Computed values

* (100) face of bcc tungsten carrying 8.1 H atoms/nm² annealed from a random as-deposited configuration, sample-averaged (N = 2), 161 Å² surface area per cell: PBEsol + Boltzmann transport (remark: the same calculation in r2SCAN missed its lab check; the bare face reconstructs in this cell) diffuse scattering fraction 1 - p (0 for specular scattering) 0.806, Δρ·d per surface, thick-film limit 13.95 μΩ cm nm
* cubic ZnTe (zinc telluride) (F4̄3m), perfect dislocation with an angle of 60° between Burgers vector and line direction, Burgers vector 1/2⟨110⟩, line along ⟨110⟩, glide plane (111), core structure: glide set, with a 5/7 ring and a single period, dipole array with cores 21 Å apart: DFT (r2SCAN) (remark: not checked against measurements) lowest Voronoi volume change per atom with respect to the bulk, Te core -6.4 %, maximum change in atomic Voronoi volume relative to bulk at the Te core 15.5 %
* Langmuir–Hinshelwood step NiCl* + H* → Ni* + HCl* on Si-terminated NiSi₂(111): rev-vdW-DF2 (remark: this method puts whole depositions too far uphill) reaction energy for separately adsorbed reactants and products 1.16 eV
* gas-phase reaction Si(OMe)3(hfac) → Si(OMe)3 + hfac, hfac: hexafluoroacetylacetonato: a collision-limit estimate on CCSD(T)//PBE0-D3(BJ) (remark: not checked against measurements) maximum possible log10 k∞ at 200 °C, k∞ in s⁻¹ -30.9, maximum possible log10 k∞ at 300 °C, k∞ in s⁻¹ -21.8, maximum possible log10 k∞ at 400 °C, k∞ in s⁻¹ -15.4